Simulation summary

Formula; Case; Functional; Remark; IR intensity per cell with the field normal to the surface [km/mol]
amorphous SiO2 with 4.1 OH per nm²; "band of the Si-O stretch of OH bonded to Si (mixed with the bend of OH bonded to Si; the 3rd highest in wavenumber of 3 such; one mode per cell) at the reacting site after the step O-H* + O-Ru(C5H5)* → (O)2Ru* + CpH (earlier: RuCp2 binds at O-H and loses Cp as CpH), 1.5 nm² cell"; DFT-PBEsol; "not checked against measurements; one small patch, and a learned potential made the glass; the product may have lower forms"; 0.6
2×1-reconstructed (100) face of silicon with one hydrogen atom chemisorbed on every dimer atom; "band of the scissor of CH2 bonded to two C (mixed with the antisymmetric deformation of CH3 bonded to C; one mode per cell) at the reacting site after the step Si-H* + Si(nPr)Cl3 → Si-Si(nPr)Cl2* + HCl, A_cell = 1.2 nm²"; DFT-PBEsol; "not checked against measurements; the product may have lower forms"; 0.1
amorphous InGaZnO₄ with 6.9 OH/nm²; "band of the torsion of CH3 bonded to C (mixed with the skeletal bend at N bonded to two C and Si; one mode per cell) at the reacting site before the step O-SiH2(NEt2)* + H2O → O-SiH2(OH)* + HNEt2 (earlier: SiH2(NEt2)2 binds at O-H and loses NEt2 as HNEt2), A_cell = 1.2 nm²"; r2SCAN+rVV10; "not checked against measurements; one small patch, and a learned potential made the glass"; 0.6
(0001) surface of β-Si₃N₄ bearing 6.0 NH₂ and 6.0 NH per square nanometer; band of the antisymmetric N-H stretch of weakly hydrogen-bonded NH2 bonded to Si (4 modes per cell) at the reacting site before the step Ru(chd)(CO)3 → Ru(chd)(CO)2* + CO (chd = 1,3-cyclohexadiene), A_cell = 1.5 nm²; rev-vdW-DF2; not checked against measurements; 15